{"compound": "MgZn7S7Se", "space_group": "P3m1", "system": "N-on-S substitution (NS) (site 6 of 7), 1-in-21 replacement", "method": "DFT-r2SCAN", "substitution energy E_sub [eV]": 3.72}
{"compound": "Ga5NPAs3", "space_group": "Cm", "system": "(010) surface, 3.8 Å film", "method": "DFT-HSE06", "mean nearest-neighbour (NN) spacing [Å]": 2.159, "film thickness measured between the outermost atomic centers [Å]": 3.082, "min. internuclear distance [Å]": 1.849}
{"compound": "CaZr2Zn6", "space_group": "P6/mmm", "system": "neutral Zr vacancy (VZr), supercell of 27 atoms", "method": "DFT-r2SCAN", "remark": "doubtful: the cell's symmetry or starting geometry may have kept it from a lower structure", "average displacement of first-nearest-neighbor atoms away from the defect site [Å]": 0.004, "max. displacement of host atoms [Å]": 0.045}
{"compound": "RuCoCuAl", "space_group": "F-43m", "system": "(110) surface, 8.2 Å thin film", "method": "DFT-r2SCAN", "DOS within ~0.2 eV of EF [states/eV per atom]": 0.623, "DOS spin polarization near EF [%]": -35.39, "highest spin moment of any atom [μB]": 1.935}
{"compound": "Cd2SiGeO6", "space_group": "R3", "method": "AM05", "volume per atom [Å^3/atom]": 11.0}
{"compound": "YNi2Zn", "space_group": "Pmma", "system": "(001) surface, 19.6 Å thin film", "method": "DFT-HSE06", "E_vac − EF [eV]": 3.40}
{"compound": "YGaF6", "space_group": "Fm-3m", "system": "neutral Y vacancy (VY), 32 atoms per supercell, pure elements as reference", "method": "DFT (LDA)", "remark": "doubtful: it includes the strain energy of another functional's geometry", "defect formation enthalpy ΔHf [eV]": 21.38}
{"compound": "Rb2MoO2S2", "space_group": "C2/c", "system": "(001) surface, 12.7 Å film", "method": "DFT-PBEsol", "ionization potential [eV]": 5.72}
{"compound": "NbRuP", "space_group": "Pnma", "system": "(010) surface, 3.7 Å thin film", "method": "r2SCAN+SOC", "E_vac − EF [eV]": 4.46}
{"compound": "beta-chromium heminitride", "system": "(10-10) surface, 16.3 Å thin film", "method": "optPBE-vdW", "remark": "doubtful: it includes the strain energy of another functional's geometry", "specific surface energy [J/m²]": 2.56}
{"compound": "Sr3InO", "space_group": "Pmma", "system": "neutral Sr vacancy (VSr) (9-fold site), supercell of 30 atoms", "method": "DFT-r2SCAN", "DOS within ~0.4 eV of EF [states/eV per atom]": 0.493}
{"compound": "TlCdInBr6", "system": "(11-20) thin film, ≈10-Å-thick layer", "method": "EV93", "E_vac − E_CBM [eV]": 3.55}
{"compound": "HfAsP", "space_group": "P4/nmm", "method": "DFT-r2SCAN", "calculated energy band gap [eV]": 0.00}
{"compound": "dipotassium hexafluoromanganate (K2MnF6)", "space_group": "Fm-3m", "method": "RS-DDH", "calculated maximum bandgap in the neighbourhood of the Fermi energy [eV]": 8.369, "calculated energy gap between occupied and unoccupied states [eV]": 8.369, "highest spin moment of any atom [μB]": 2.704}
{"compound": "CdZn3S3Se", "space_group": "Cm", "system": "(010) surface, 5.9 Å thin film", "method": "N12-SX", "E_vac − E_CBM [eV]": 3.11}
{"compound": "Zr6CN3", "space_group": "C2", "method": "DFT-r2SCAN", "transverse acoustic velocity vT in polycrystalline form [km/s]": 4.205, "elastic-constant Debye temperature TD [K]": 563.3}
{"compound": "InGa3S4", "space_group": "R3m", "system": "neutral interstitial S (S_i), 32 atoms per supercell, pure elements as reference", "method": "r2SCAN+D3(BJ)", "defect formation enthalpy ΔHf [eV]": 1.90}
{"compound": "InSn3", "space_group": "P-6m2", "system": "(11-20) surface, 6.6 Å thin film", "method": "DFT-PBEsol", "E_vac − EF [eV]": 4.14}
{"compound": "Ba3SrNi2H8", "space_group": "Amm2", "method": "DFT-HSE06", "energy relative to the composition-weighted average of Sr2NiH4 and Ba2NiH4 in their I4/mmm forms [meV/atom]": 5.707}
{"compound": "CoCu8", "space_group": "I4/mmm", "method": "r2SCAN+rVV10", "total magnetic moment per atom [Bohr magnetons per atom]": 0.20}
{"compound": "Ti2TaMo3", "space_group": "P3m1", "system": "(11-20) surface, 6.8 Å thin film", "method": "DFT-r2SCAN", "specific surface energy [J/m²]": 2.54}
{"compound": "Cu2SiSe4", "space_group": "I-42m", "method": "PET-OMat-S (machine-learned potential)", "frequency of the lowest Γ-point optical mode (negative values denote imaginary frequencies) [1/cm]": 70.23}
{"compound": "Ba4Au3Al", "space_group": "Pmm2", "system": "neutral Ba vacancy (VBa) (site 3 of 4), supercell of 32 atoms", "method": "DFT-r2SCAN", "DOS within ~0.4 eV of EF [states/eV per atom]": 0.731}
{"compound": "Mg6TiO8", "space_group": "Fm-3m", "method": "DFT-PBEsol", "E_f [eV per atom]": -2.83}
{"compound": "Y3Ru2Ni", "space_group": "P4/mmm", "system": "neutral Ru-on-Y antisite (RuY) (8-fold site), 24 atoms per supercell, pure elements as reference", "method": "DFT-HSE06", "remark": "doubtful: it includes the strain energy of another functional's geometry", "defect formation enthalpy ΔHf [eV]": 1.98}
{"compound": "Ba8Sb5Te", "space_group": "I-4", "method": "OFR2", "DOS within ~0.4 eV of EF [states/eV per atom]": 0.787}
{"compound": "CaRh2", "space_group": "Fd-3m", "method": "DFT-PBEsol", "DOS within ~0.4 eV of EF [states/eV per atom]": 1.109}
{"compound": "Pb4SSeTe2", "space_group": "R-3m", "system": "Cl-on-Se substitution (ClSe), 1-in-4 replacement", "method": "DFT-r2SCAN", "remark": "doubtful", "substitution energy E_sub [eV]": -0.07}
{"compound": "Ag2Ga2Te3Se", "space_group": "Fmm2", "method": "DFT-r2SCAN", "ρ [g/cc]": 5.820, "mean nearest-neighbour (NN) spacing [Å]": 2.583, "cell parameter a [Å]": 8.407, "b [Å]": 8.553, "length of lattice vector c [Å]": 12.97, "average distance d_avg from Te to the 4 nearest atoms [Å]": 2.711}
{"compound": "BiGaO3", "space_group": "Pcca", "system": "Al-on-Ga substitution (AlGa), 25% Al substitution", "method": "DFT-HSE06", "cell parameter a [Å]": 5.417, "b [Å]": 5.099, "length of lattice vector c [Å]": 10.04, "mean dopant-site bond length (CN = 4) [Å]": 1.786, "relative change in volume per atom [%]": -1.143}
{"compound": "BaWN3", "space_group": "P1", "system": "O-on-N substitution (ON) (site 5 of 6), 1-in-18 replacement", "method": "DFT-PBEsol", "total spin moment ms of the cell [μB]": 1, "highest spin moment of any atom [μB]": 0.201}
{"compound": "Hf8Sn", "space_group": "I4/mmm", "system": "(110) surface, 13.4 Å thin film", "method": "SCAN+rVV10", "DOS within ~0.2 eV of EF [states/eV per atom]": 1.432}